Simulation summary

rev-vdW-DF2 run on O adatom on O-precovered (11.8 per nm²), Si-terminated TaSi2(10-12), 1.53 nm² cell (remark: the surface itself rearranges; the layer rearranges into a lower form than its reference; the layer has a lower arrangement that the search missed) finished: net Bader charge on the adsorbate = -1.60 e, work function change on adsorption = 0.16 eV, highest harmonic wavenumber of the adsorbate = 641 cm-1
rev-vdW-DF2 run on atomic N adsorbed on Ru(0001) precovered with 2.9 tmm per nm², 1.02 nm² cell, tmm: trimethylenemethane finished: net Bader charge on the adsorbate = -0.88 e, work function change on adsorption = 0.10 eV, highest harmonic wavenumber of the adsorbate = 569 cm-1
rev-vdW-DF2 run on CO on Mo(110) with 6.2 preadsorbed I atoms per nm², 1.12 nm² cell finished: net Bader charge on the adsorbate = -0.56 e, work function change on adsorption = 0.14 eV, highest harmonic wavenumber of the adsorbate = 1813 cm-1
rev-vdW-DF2 run on CH3O on the hfac-covered Ir(211) surface (1.6 hfac nm⁻²), 1.82 nm² cell, hfac: hexafluoroacetylacetonate finished: net Bader charge on the adsorbate = -0.36 e, work function change on adsorption = -0.29 eV, highest harmonic wavenumber of the adsorbate = 3029 cm-1